Calculated properties

| Formula | Space group | System | Method | Remark | Result |
|---|---|---|---|---|---|
| tetragonal TiAlN2 | I4_1/amd | one I atom captured by the Ti monovacancy, I next to 6 N and 3 Ti, one Al atom moved from its own site to a site of Ti, including the vacancy's formation, I taken from HI with release of H2, removed Ti referred to the pure element | r2SCAN+rVV10 on rescaled r2SCAN geometries | not checked against measurements | E_sol (no ZPE) 12.54 eV; dissolution energy with r2SCAN zero-point correction 12.57 eV |
| cubic RhAl (rhodium aluminide) | Pm-3m | S interstitial defect, most stable site, S next to 2 Al and 4 Rh, S taken from H2S with release of H2 | PBEsol on rescaled r2SCAN geometries | not checked against measurements; the small cell strains the interstitial, raising its energy | E_sol (no ZPE) 5.45 eV; dissolution energy with r2SCAN zero-point correction 5.40 eV |
| orthorhombic TiSi2 (titanium disilicide) | Cmcm | Si-site Y, the lowest of the inequivalent sites | r2SCAN | not checked against measurements | dissolution energy of Y with elemental bulk Y and Si as reference states 2.22 eV |
| molybdenum interstitial in amorphous GeS2 | - | charge +2, Fermi level at mid-gap, mean over cells' lowest sites | r2SCAN+rVV10 on r2SCAN geometries | not checked against measurements; a learned potential made the glass; the guest binds to a flaw of the glass in some cells; charge or spin leaves the guest in some cells; an electronic state is unsure | solution energy with bulk molybdenum as the reference state 1.20 eV; solution energy (atomic Mo reference) -4.79 eV |
| orthorhombic IrSi (iridium monosilicide) | Pnma | Cr interstitial defect | RPBE on r2SCAN geometries | not checked against measurements | E_sol(Cr) vs. bulk Cr 1.73 eV |
| cubic CoSi (cobalt monosilicide) | P2_13 | one I atom captured by the Co monovacancy, I next to 6 Co and 7 Si, one Si atom moved from its own site to a site of Co, including the vacancy's formation, I taken from HI with release of H2, removed Co referred to the pure element | PBEsol on rescaled r2SCAN geometries | not checked against measurements | E_sol (no ZPE) 9.11 eV; dissolution energy with r2SCAN zero-point correction 9.14 eV |
| iridium interstitial in amorphous La2Hf2O7 | - | charge +1, Fermi level at mid-gap, mean over cells' lowest sites | PBEsol on r2SCAN geometries | not checked against measurements; a learned potential made the glass | solution energy with bulk iridium as the reference state 2.58 eV; solution energy (atomic Ir reference) -5.80 eV |
| V atom inserted into amorphous TiB2 | - | relaxed from the largest voids, mean over sites | PBEsol on r2SCAN geometries | not checked against measurements; a learned potential made the glass; the glass settled further at some sites | solution energy with bulk vanadium as the reference state -1.24 eV |
| potassium interstitial in amorphous HfO2 | - | charge +1, Fermi level at mid-gap, mean over cells' lowest sites | PBEsol on r2SCAN geometries | not checked against measurements; a learned potential made the glass; the glass settled further in some cells; this method may prefer other sites | solution energy with bulk potassium as the reference state -1.61 eV; solution energy (atomic K reference) -2.53 eV |